Simulation summary

RPBE//rev-vdW-DF2 gives the reaction Ta((CH3)3CN)(N(CH3)2)3(g) + 3 [Al(CH3)2Cl]2(g) → Al3Ta(s) + 3 Al(CH3)Cl2(g) + CH3C(CH2)CH3(g) + 3 CH3NCH2(g) + 3/2 C2H4(g) + HCN(g) + 2 H2(g) + 5 CH4(g) (remark: this method missed its lab check, putting depositions too far uphill) an electronic reaction energy of 6.34 eV, a reaction free energy with each gas at 1 bar (200 °C) of -2.65 eV, a reaction free energy with each gas at 1 bar (300 °C) of -4.32 eV and a reaction free energy with each gas at 1 bar (400 °C) of -5.97 eV.
r²SCAN+rVV10//rev-vdW-DF2 gives the reaction 13 CoSi2(s) + Co(acac)2(g) → 14 CoSi(s) + 2 SiO2(s) + 10 SiC(s) + 7 H2(g) (acac: acetylacetonate) (remark: this method missed its lab check, putting depositions too far uphill) an electronic reaction energy of -13.36 eV, a reaction free energy with each gas at 1 bar (200 °C) of -16.95 eV, a reaction free energy with each gas at 1 bar (300 °C) of -17.39 eV and a reaction free energy with each gas at 1 bar (400 °C) of -17.83 eV.
rev-vdW-DF2 predicts that the reaction Mo((CH3)3CN)2(N(CH3)2)2(g) + 3/4 NH3(g) → Mo(s) + 5/2 CH3C(CH3)NH(g) + 2 HN(CH3)2(g) + 1/4 CH3CN(g) (remark: this method missed its lab check, putting depositions too far uphill) has an electronic reaction energy of 1.93 eV, a reaction free energy with each gas at 1 bar (200 °C) of -0.64 eV, a reaction free energy with each gas at 1 bar (300 °C) of -1.14 eV and a reaction free energy with each gas at 1 bar (400 °C) of -1.63 eV.
rev-vdW-DF2 predicts that the reaction Ru(C6H6)(chd)(g) + 2 SiHCl3(g) → RuSi(s) + 2 C6H6(g) + SiCl4(g) + H2(g) + 2 HCl(g) (chd: 1,3-cyclohexadiene) (remark: this method missed its lab check, putting depositions too far uphill) has an electronic reaction energy of -0.75 eV, a reaction free energy with each gas at 1 bar (200 °C) of -2.82 eV, a reaction free energy with each gas at 1 bar (300 °C) of -3.19 eV and a reaction free energy with each gas at 1 bar (400 °C) of -3.57 eV.
rev-vdW-DF2 predicts that the reaction Co(tmeda)Cl2(g) + 3 SiH3CH3(g) → CoSi2(s) + tmeda(g) + SiCl2(g) + 3/2 C2H4(g) + 6 H2(g) (tmeda: tetramethylethylenediamine) (remark: this method missed its lab check, putting depositions too far uphill) has an electronic reaction energy of 1.40 eV, a reaction free energy with each gas at 1 bar (200 °C) of -2.19 eV, a reaction free energy with each gas at 1 bar (300 °C) of -2.82 eV and a reaction free energy with each gas at 1 bar (400 °C) of -3.45 eV.
RPBE//rev-vdW-DF2 predicts that the reaction RuCl2(CO)3(g) + 1/3 Al(CH3)3(g) → Ru(s) + 1/3 AlCl3(g) + CH3Cl(g) + 3 CO(g) (remark: this method missed its lab check, putting depositions too far uphill) has an electronic reaction energy of 1.33 eV, a reaction free energy with each gas at 1 bar (200 °C) of -0.69 eV, a reaction free energy with each gas at 1 bar (300 °C) of -1.08 eV and a reaction free energy with each gas at 1 bar (400 °C) of -1.46 eV.
r²SCAN+rVV10//rev-vdW-DF2 gives the reaction 2/3 Ru3(CO)12(g) + 3 SiH4(g) → Ru2Si3(s) + 8 CO(g) + 6 H2(g) (remark: this method missed its lab check, putting depositions too far uphill) an electronic reaction energy of 3.20 eV, a reaction free energy with each gas at 1 bar (200 °C) of -3.92 eV, a reaction free energy with each gas at 1 bar (300 °C) of -5.27 eV and a reaction free energy with each gas at 1 bar (400 °C) of -6.61 eV.
optB88-vdW//rev-vdW-DF2 gives the reaction Ir(C2H4)2(acac)(g) + 47/2 H2O2(g) → Ir(s) + 9 CO2(g) + 31 H2O(g) (acac: acetylacetonate) (remark: this method missed its lab check, putting depositions too far uphill) an electronic reaction energy of -73.19 eV, a reaction free energy with each gas at 1 bar (200 °C) of -83.71 eV, a reaction free energy with each gas at 1 bar (300 °C) of -85.78 eV and a reaction free energy with each gas at 1 bar (400 °C) of -87.80 eV.
rev-vdW-DF2 predicts that the reaction 3 MoBr4(g) + 7/2 SiH2I2(g) → Mo3Si(s) + 5/2 SiBr2(g) + 7 HBr(g) + 7 I(g) (remark: this method missed its lab check, putting depositions too far uphill) has an electronic reaction energy of 13.03 eV, a reaction free energy with each gas at 1 bar (200 °C) of 7.55 eV, a reaction free energy with each gas at 1 bar (300 °C) of 6.45 eV and a reaction free energy with each gas at 1 bar (400 °C) of 5.37 eV.
rev-vdW-DF2 gives the reaction 6 RhSi(s) + Si2H6(g) → 2 Rh3Si4(s) + 3 H2(g) (remark: not checked against measurements) an electronic reaction energy of -0.63 eV, a reaction free energy with each gas at 1 bar (200 °C) of -1.61 eV, a reaction free energy with each gas at 1 bar (300 °C) of -1.80 eV and a reaction free energy with each gas at 1 bar (400 °C) of -1.98 eV.
rev-vdW-DF2 predicts that the reaction NiCp2(g) + SiH3CH3(g) → NiSi(s) + 2 CpH(g) + 1/2 C2H4(g) + H2(g) (remark: this method missed its lab check, putting depositions too far uphill) has an electronic reaction energy of -1.19 eV, a reaction free energy with each gas at 1 bar (200 °C) of -2.06 eV, a reaction free energy with each gas at 1 bar (300 °C) of -2.24 eV and a reaction free energy with each gas at 1 bar (400 °C) of -2.41 eV.
r²SCAN+rVV10//rev-vdW-DF2 predicts that the reaction Ti(CH3)2Cp2(g) + 7/2 [AlI3]2(g) + 17/2 H2(g) → Al3Ti(s) + 2 AlCp(g) + 2 Al(CH3)I2(g) + 17 HI(g) (remark: this method missed its lab check, putting depositions too far uphill) has an electronic reaction energy of 22.17 eV, a reaction free energy with each gas at 1 bar (200 °C) of 15.28 eV, a reaction free energy with each gas at 1 bar (300 °C) of 14.01 eV and a reaction free energy with each gas at 1 bar (400 °C) of 12.76 eV.
rev-vdW-DF2 gives the reaction 3 NiCp(NO)(g) + AlCl3(g) + 21/2 H2(g) → Ni3Al(s) + 3 CpH(g) + 3 HCl(g) + 3 NH3(g) + 3 H2O(g) (remark: this method missed its lab check, putting depositions too far uphill) an electronic reaction energy of -8.31 eV, a reaction free energy with each gas at 1 bar (200 °C) of -5.97 eV, a reaction free energy with each gas at 1 bar (300 °C) of -5.82 eV and a reaction free energy with each gas at 1 bar (400 °C) of -5.63 eV.
rev-vdW-DF2 predicts that the reaction 3 Ir(CH2CHCH2)(CO)3(g) + 5 SiH3CH3(g) → Ir3Si5(s) + 3 CH3CHCH2(g) + 5/2 C2H4(g) + 9 CO(g) + 17/2 H2(g) (remark: this method missed its lab check, putting depositions too far uphill) has an electronic reaction energy of 3.01 eV, a reaction free energy with each gas at 1 bar (200 °C) of -6.93 eV, a reaction free energy with each gas at 1 bar (300 °C) of -8.78 eV and a reaction free energy with each gas at 1 bar (400 °C) of -10.63 eV.
RPBE//rev-vdW-DF2 gives the reaction Co(acac)2(g) + SiHCl3(g) + 2 H2(g) → CoSi(s) + 2 CH3CCH(g) + C2H4(g) + 2 CO(g) + 3 HCl(g) + 2 H2O(g) (acac: acetylacetonate) (remark: this method missed its lab check, putting depositions too far uphill) an electronic reaction energy of 5.78 eV, a reaction free energy with each gas at 1 bar (200 °C) of 0.76 eV, a reaction free energy with each gas at 1 bar (300 °C) of -0.22 eV and a reaction free energy with each gas at 1 bar (400 °C) of -1.18 eV.
RPBE//rev-vdW-DF2 gives the reaction Rh(acac)3(g) + 3/2 SiH4(g) → Rh(s) + 3/2 SiH3OC(CH3)(CHC(CH3)(O))(g) + 3/2 Hacac(g) (Hacac: acetylacetone (enol), acac: acetylacetonate) (remark: this method missed its lab check, putting depositions too far uphill) an electronic reaction energy of -1.17 eV, a reaction free energy with each gas at 1 bar (200 °C) of -1.84 eV, a reaction free energy with each gas at 1 bar (300 °C) of -1.99 eV and a reaction free energy with each gas at 1 bar (400 °C) of -2.14 eV.